- CuAl2 (space group I4/mcm), randomly placed Zr atoms on Al sites, 11.9 per 100 lattice sites, or 18% of the Al sites: PBEsol (remark: many defects may have changed form on relaxing) minimum interatomic distance r_min for Zr-Zr pairs 2.82 Å, d_min(Zr–Cu) 2.58 Å, d_min(Zr–Al) 2.71 Å, minimum interatomic distance r_min for Cu-Cu pairs 2.33 Å, d_min(Cu–Al) 2.32 Å, minimum interatomic distance r_min for Al-Al pairs 2.49 Å
- gaseous SnHCl2, name: dichlorohydridotin: G0W0@ωB97X-D3(BJ)//ωB97X-D3(BJ) (remark: not checked against measurements) negative of the energy of occupied level 13 relative to vacuum, counted from the highest, degenerate levels grouped 25.2 eV
- lone tantalum (Ta) atom on free-standing pristine monolayer h-BN, lattice stretched 2% in both in-plane directions: rev-vdW-DF2 on r2SCAN+rVV10 geometries (remark: the same calculation in r2SCAN+rVV10 missed its lab check) E_bind at the most favourable binding site, free-atom reference, positive when bound 0.80 eV, ETS (through-sheet penetration, free atom = 0) 2.63 eV
- Ru (space group P63/mmc, no. 194), Y_{Ru}: optB86b-vdW on r2SCAN geometries (remark: not checked against measurements) solution energy of Y relative to bulk Y 1.20 eV
- hydroxylated rutile SnO2(110) with 4.7 on-top OH and 4.7 bridging OH per square nanometre, reaction O-H* + Si2Cl6 → O-Si(SiCl3)Cl2* + HCl (first ligand exchange; SiCl3 = trichlorosilyl), A = 1.29 nm² per surface cell: r2SCAN+rVV10 (remark: this method missed its lab check on barriers; a barrierless path may exist; sensitive to the slab's thickness) ΔE‡ (from the adsorbed state) 0.39 eV, saddle-point energy relative to the separated reactants -0.13 eV, backward barrier from the adsorbed products 0.60 eV, overall reaction barrier, maximum energy rise from any state to a subsequent state, including product desorption 0.39 eV
- Si-H bond oxidation by H2O2 together with F⁻ in water, with the Si(SiH3)F2-H cluster representing silicon, 3 additional explicit water molecules, 1 M preassociated etchant, stepwise oxidation: B3LYP-D4/C-PCM (remark: this method missed its lab check) rise in G at 25 °C evaluated between the same two points as the ωB97M-V barrier 56.9 kJ/mol
- dissociation of adsorbed ZrHCl3 into ZrCl3* and H* on Al-terminated ZrAl3(110) (D0₂₃ structure): rev-vdW-DF2 Zr–H distance in the transition state, breaking bond 2.72 Å, magnitude of the imaginary vibrational wavenumber at the saddle point, slab kept rigid 270 cm^-1, net charge on the adsorbate at the saddle point (Bader partitioning) -1.25 e, ZPE difference between transition state and initial state -0.05 eV
- PF3 adsorbed on Rh(100): RPBE//rev-vdW-DF2 (remark: the same calculation in rev-vdW-DF2 missed its lab check) adsorption energy (negative values indicate binding) -1.27 eV, energy of formation from HF(g), PH3(g) and H2(g) -2.28 eV
- breaking of the Ga-O bond in a cluster model of Ga2O3, Ga(OH)2(H2O)-OGa(OH)2(H2O), on reaction with H2SO4 in the aqueous phase, 3 more waters included explicitly, 1 mol dm⁻³ etchant with its components already associated, metal first takes up the new ligand: ωB97M-V/C-PCM//B3LYP-D4 (remark: this method missed its lab check; the change with temperature is unreliable; the metal has fewer neighbors than in many solids, so may react far more easily than its film; the metal may hold too few waters; ωB97M-V's barriers on metals are below measured ones; forms with a further bridge, which can be much lower, were left out) per-bond log10 TST rate (rate in s⁻¹) for 1 M preassociated etchant at T = 80 °C 3.5, per-bond log10 TST rate (rate in s⁻¹) for 1 M preassociated etchant at T = 160 °C 5.2
- amorphous ZrSiO4 network, one Ar atom, at one cell's bottleneck, in a ring of 2 Zr, 3 Si and 5 O atoms, centred 1.68 Å from the nearest atom of the undisturbed glass, closest contact Ar to O 2.59 Å: r2SCAN+rVV10 (remark: a learned potential made the glass; bonds of the glass change) length of the jump through the saddle point 4.7 Å, maximum host-atom displacement between the endpoints of the migration step 0.5 Å, single-hop migration barrier from the shallower site (coarser settings) 2.29 eV, activation energy for that single hop out of the deeper well (coarser computational settings) 2.32 eV
- Zn2SnO4 (P4122) with a 6.25% Ta fraction on the Sn sublattice (7.7×10²⁰ cm⁻³), periodic dopants in the neutral charge state, lattice vectors of the r2SCAN-relaxed undoped host: r²SCAN (remark: not checked against measurements) ⟨Δa/a⟩ expected on full cell relaxation 0.127 %, Δc/c upon cell relaxation 0.066 %, relative change in lattice parameter perpendicular to c at zero stress 0.158 %, linear lattice strain per unit dopant concentration 1.65 Å^3, calculated lattice-strain component of ΔEg upon doping -0.014 eV
- deprotonation of [Ru(C2O4)(H2O)4] to [Ru(C2O4)(OH)(H2O)3]⁻ and H⁺ in aqueous solution, ligand, in any protonation state: oxalate: LC-ωPBE-D3(BJ)/SMD//B3LYP-D4 with no outer waters and a literature proton hydration energy (remark: the same calculation in ωB97M-V/SMD missed its lab check; the method's mean absolute error on like measurements is 4.1 log units) pK_a at 25 °C 14.3
- H2* on Al/Rh-terminated RhAl(110) precovered with 6.9 Cl*/nm², in-plane cell area 1.01 nm²: rev-vdW-DF2 smallest bond length between H of the adsorbate and Rh of the surface 1.73 Å, intramolecular H–H bond length of the adsorbed species 0.90 Å
- Sc(N(CH3)2)2 adsorbed on Sc/Si-terminated ScSi(010) (axes c < a < b): rev-vdW-DF2 (remark: this method missed its lab check) formation energy referenced to solid Sc and gas-phase CH4, NH3 and H2 1.01 eV
- amorphous In-Ga-Zn-O (In:Ga:Zn = 1:2:1), O atom (bonded to 2 In and 1 Zn; 1.73 Å from the defect) at interstitial H (charge +1; as a hydroxyl; nearest metals Zn at 2.2 Å, Zn at 2.6 Å, Ga at 2.7 Å, Ga at 2.8 Å and In at 2.9 Å): r²SCAN (remark: such values missed their lab check; a learned potential made the glass) NQCC C_Q for ¹⁷O 4.85 MHz, electric field gradient asymmetry parameter 0.63
- Be-substituted Pbca Hf0.5Zr0.5O2 (antipolar orthorhombic), Be/(all cations) = 3.12%, compensating O vacancy site fraction = 1.56%, -2% biaxial strain relative to the polar phase's (111) plane, lowest-energy orientation for this phase, one Zr16Hf15BeO63 SQS cell: r²SCAN (remark: not checked against measurements) calculated energy band gap (counting any defect levels) 4.37 eV
- bare (111)B face of InAs reconstructed with 2×2 periodicity, reaction Ga(CH3)3(g) → Ga(CH3)2* + CH3* (dissociative adsorption) at two atoms of one trimer (bare As and bare As), A = 1.92 nm² per surface cell: RPBE//r2SCAN+rVV10 (remark: r2SCAN+rVV10 missed its lab check on barriers; other bonds change too) backward reaction barrier 0.74 eV
- pristine GaN(10-10), C atom (in C2H6N; bonded to 3 H and N; one of 2 alike) of reacted SiH(NMe2)3 (split into C4H13N2Si (on Ga and N) and C2H6N (on Ga)), adsorbate coverage of 1.01 per nm²: HSE06 ΔSCF on r2SCAN+rVV10 geometries (remark: its lab check passed, but had no case like this; other products may be lower) C 1s core ionization energy (relative to the vacuum level of the surface with no adsorbate, calibrated using one experimental peak) 290.11 eV
- Ti–O bond cleavage in Ti(OH)3-OTi(OH)3 (a cluster model of TiO2) by OH⁻ in aqueous solution, hydrolysis reaction, 2 additional explicit waters, etchant concentration 1 mol/L: ωB97M-V/C-PCM//B3LYP-D4 (remark: this method missed its lab check; the change with temperature is unreliable; the metal has fewer neighbors than in many solids, so may react far more easily than its film; the metal may hold too few waters; ωB97M-V's barriers on metals are below measured ones; forms with a further bridge, which can be much lower, were left out) log10(k_Eyring/s⁻¹) per bond at 80 °C with 1 mol/L etchant 7.0
- oxidative addition reaction IrH(PF3)3 + SiH2Cl2 → IrH2(SiHCl2)(PF3)3 in the gas phase: collision theory for hard spheres 5 Å across (remark: not checked against measurements; no saddle was found, and the real rate may be far lower; may be far slower at low pressure) upper-bound log₁₀[k∞(100 °C)/(cm³ molec⁻¹ s⁻¹)] -9.6, upper-bound log₁₀[k∞(200 °C)/(cm³ molec⁻¹ s⁻¹)] -9.6, upper-bound log₁₀[k∞(300 °C)/(cm³ molec⁻¹ s⁻¹)] -9.5, upper-bound log₁₀[k∞(400 °C)/(cm³ molec⁻¹ s⁻¹)] -9.5
- a free-standing (011) film of 8 cation layers cut from polar orthorhombic (Pca21) Hf0.5Zr0.5O2, polar axis c, Hf and Zr in alternate planes, at +1.5% biaxial strain, with 1 × (OH⁻ added on the positive face and H⁺ added on the negative face) per 39 Å² cell: LDA on r2SCAN+rVV10 geometries (remark: not checked against measurements; the bare film is only metastable) energy of reaction of the pristine film with H2O, per charge pair formed on its faces (negative if exothermic) -3.426 eV
- a-GaZnO (Ga:Zn = 1:1), O atom (bonded to 2 Ga and 1 Zn; 3.88 Å from the defect) at an O vacancy holding one H (charge -1; as H on metal; the missing O was bonded to 1 Ga and 3 Zn; nearest metals Zn at 1.7 Å, Zn at 1.9 Å, Ga at 2.2 Å, Zn at 2.6 Å and Ga at 3.2 Å): HSE06 on r2SCAN geometries (remark: such values missed their lab check; a learned potential made the glass; metals trap two of the electrons) NQCC C_Q for ¹⁷O -4.06 MHz
- h-BN (space group P63/mmc), C on N's site, net spin 1 μB at charge 0 and 0 μB at charge -1: HISS (remark: such values missed their lab check) PL band width W(0 K) for electron capture by the 0 state 0.58 eV, photoluminescence linewidth at 0 K for recombination of a valence-band hole with the defect in charge state -1 0.59 eV
- gaseous ScH2, name: scandium dihydride: G0W0@ωB97X-D3(BJ)//ωB97X-D3(BJ) (remark: not checked against measurements) negative of the energy of occupied level 1 relative to vacuum, counted from the highest, degenerate levels grouped 6.7 eV, negative of the energy of occupied level 2 relative to vacuum, counted from the highest, degenerate levels grouped 9.3 eV, negative of the energy of occupied level 3 relative to vacuum, counted from the highest, degenerate levels grouped 10.2 eV, negative of the energy of occupied level 4 relative to vacuum, counted from the highest, degenerate levels grouped 10.3 eV, negative of the energy of occupied level 5 relative to vacuum, counted from the highest, degenerate levels grouped 38.2 eV, negative of the energy of occupied level 6 relative to vacuum, counted from the highest, degenerate levels grouped 39.1 eV